Computed values

Task: estimate the B3LYP result for ordered Si₀.₃₇₅Ge₀.₆₂₅ (P4̄3m).
Answer: calculated minimum direct band gap 1.674 eV

Q: What does ωB97X give for Au₄CdHgBr₈ (Amm2) (on the lattice of Ag4CdHgBr8)?
A: The calculated minimum direct band gap is 6.664 eV and the median of the optical transition energies is 12.21 eV.

Task: estimate the HSE12 result for Lu₅N₃O₃ (Pmm2).
Answer: calculated minimum direct band gap 3.967 eV

Q: What does HSE06 give for ordered MoTe₁.₂₅S₀.₇₅ (Cm)?
A: The calculated minimum direct band gap is 1.384 eV and the mh* (harmonic average over directions) is 2.043 m_0.

Q: What does r²SCAN give for Li₅HCl₄ (I4/mmm) (-1% uniaxial strain along [110])?
A: The calculated minimum direct band gap is 5.261 eV.

Task: estimate the GGA-PBEsol result for 4H-silicon carbide (+1.2% shear strain between [1-100] and [0001]).
Answer: calculated minimum direct band gap 3.248 eV
As measured, unstrained SiC (cubic, F-43m) has a smallest direct gap of 6.0 eV (300 K).

Task: estimate the evGW0@r2SCAN result for TiRuO₃ (R3c).
Answer: calculated minimum direct band gap 1.131 eV

Q: What does r2SCANh give for LiHg₂GaTe₄ (I4̄2m)?
A: The calculated minimum direct band gap is 1.256 eV.

Task: estimate the LDA result for AlSCl (P2₁/m).
Answer: calculated minimum direct band gap 3.457 eV

Task: estimate the HSE06+D3 result for C₄Cl₆ (C2/m) (at 3 GPa).
Answer: calculated minimum direct band gap 5.578 eV

Task: estimate the GGA-PBEsol result for Mg₃Nb₆O₁₁ (P3̄m1) (-1.5% biaxial strain in the (0001) plane) (remark: doubtful: the gap is so narrow that the bands may be crossed or inverted).
Answer: calculated minimum direct band gap 0.655 eV

Q: What does evGW@r2SCAN give for aluminum monoselenide (Pnnm)?
A: The calculated minimum direct band gap is 3.007 eV and the median of the optical transition energies is 6.270 eV.

Task: estimate the DD-r2SCANH result for ordered Ga₀.₅Al₀.₅Se (P6̄m2) (-3% biaxial strain in the (0001) plane).
Answer: calculated minimum direct band gap 3.542 eV and median of the optical transition energies 6.498 eV

Q: What does HSE06 give for a two-dimensional crystal of NbSe₂Cl₂ (+2% uniaxial strain in its plane, at right angles to a shortest lattice vector)?
A: The calculated minimum direct band gap is 2.098 eV, the strain-induced change in total energy is 2.460 meV/atom and the in-plane uniaxial stress (+ tensile, − compressive) is 1.104 N/m.

Task: estimate the r²SCAN result for CdBi2O4 (C2/m).
Answer: calculated minimum direct band gap 2.318 eV

Task: estimate the TASK result for Au₂InAlSSe₃ (P1).
Answer: calculated minimum direct band gap 2.761 eV